Computed values

When AgGaSeS in No. 9 is calculated with r2SCAN, the m* (hole polaron) is 0.58 m_0. When MnOF2 in P-1 is calculated with r2SCAN+U+rVV10, the ΔE_hull is 165 meV per atom and the crystal density is 2.92 g/cm^3. When N_S in CuIn2PS2 in No. 119 is calculated with HSE06 (remark: further charges may be stable), the acceptor ionization energy (−/0) is 0.48 eV and the (−/0) thermodynamic transition level below the conduction band edge is 0.49 eV. When Cl_O in spinel zinc rhodate (at the defect's most favorable μ limit) is calculated with r2SCAN with HSE06 band edges, the formation energy (charge +1, Fermi level at VBM) is 0.56 eV. When Co2CrS4 in No. 74 is calculated with r2SCAN, the paramagnetic Curie temperature θp is -307 K. We ran r2SCAN+rVV10 on iridium-193 Mössbauer spectra of IrBi4 in No. 88 and found that its ΔEQ(Ir) is 0.08 mm/s, its zz component of the Ir electric-field-gradient tensor in its principal axis system is 0.49 ×10²¹ V/m² and its η of the EFG at Ir is 0.00. We ran r2SCAN on Mn3Nb6O11 in No. 164 and found that its antiferromagnetic-to-paramagnetic transition temperature is 83 K, its mean-field ordering temperature is 155 K, its paramagnetic Curie temperature θp is -195 K, its bandwidth of the spin-wave dispersion is 25 meV, its maximum spin-wave velocity is 2.8 km s⁻¹ and its minimum spin-wave velocity is 1.5 km s⁻¹. When Ba2InTiO6 in No. 225 is calculated with r2SCAN, the spin-wave stiffness constant D is 1130 meV Å² and the A_exch is 3.2 pJ/m.